Computed values

Crystal & Symmetry & Theory & Formation enthalpy [eV/atom] \\
\hline
Zn2SSe & R3m & DFT-PBE & -0.76 \\